DFT results

r2SCAN+rVV10, at 0 K, by one route gives Ag3SI (R3, #146) a spontaneous polarisation of 13.1 μC/cm².
r2SCAN, for the best-conducting or the mean polarisation predicts that SrPt3B2 (P6/mmm, #191) has an energy of the lowest plasmon for the best-conducting or the mean polarisation of 3.66 eV.